First-principles data

Calculations on Sr2Pt3 (Immm, #71) with r²SCAN yield a B0 of 93 GPa. With r²SCAN, we obtain for VNiB (Cmcm, #63) a B0 of 262 GPa. With r²SCAN, we obtain for MoCrRh2 (I4/mmm, #139) a B0 of 228 GPa. With r2SCAN+rVV10, we obtain for Sn2WO5 (P21/c, #14) a B0 of 33 GPa. Calculations on Ni2Ta9S6 (P-62m, #189) with r²SCAN yield a B0 of 141 GPa. Calculations on C16H6CuN8 (P-1, #2) with r2SCAN+rVV10 yield a B0 of 13 GPa. Calculations on IrPtZn4Si2 (P-6m2, #187) with r²SCAN yield a B0 of 158 GPa. Calculations on Pd2TiSb (P4/mmm, #123) with r²SCAN yield a B0 of 155 GPa. Calculations on BiCuPdS3 (P212121, #19) with r²SCAN yield a B0 of 60 GPa. With r²SCAN, we obtain for Mg2In3VS8 (R-3m, #166) a B0 of 75 GPa. Calculations on ZnNiOS (P63mc) with r²SCAN yield a B0 of 114 GPa. Calculations on NaCdSb (Pnma, #62) with r2SCAN+rVV10 yield a B0 of 38 GPa. Calculations on CaY4Mg5 (P4/mmm, #123) with r²SCAN yield a B0 of 40 GPa. Calculations on CuIn4SnS8 (R3m, #160) with r²SCAN yield a B0 of 72 GPa. With r²SCAN, we obtain for Sc5Rh4Cu (P4/mmm, #123) a B0 of 136 GPa. With r²SCAN, we obtain for Al10Ge2O19 (Cmc21, #36) a B0 of 157 GPa. With r2SCAN+rVV10, we obtain for Sn2Sb2Te4S (P-3m1, #164) a B0 of 36 GPa. Calculations on Ta3Rh5 (Cmmm) with r²SCAN yield a B0 of 260 GPa. With r²SCAN, we obtain for Ba5Zn4Al (P4/mmm, #123) a B0 of 23 GPa. With r²SCAN, we obtain for Fe5Rh (Cmmm, #65) a B0 of 191 GPa. With r²SCAN, we obtain for Li2GdIO6 (R-3) a B0 of 112 GPa. With r²SCAN, we obtain for Ba4Zn3Ga2 (C2/m) a B0 of 25 GPa. With r²SCAN, we obtain for Nb3AuC (Cmcm) a B0 of 209 GPa. With r²SCAN, we obtain for LaCu2Al2 (I4/mmm, #139) a B0 of 90 GPa.